According to DD-RSH-CAM, Sb substituting for Te in KAuTe2 (P4/mbm) (1 in 16) has a calculated largest Eg near the Fermi energy of 0.674 eV, a calculated energy separation between the highest filled and lowest empty states of 0.674 eV, a total spin moment ms of the cell of 1 μB and a maximum atom-resolved spin moment of 0.500 μB.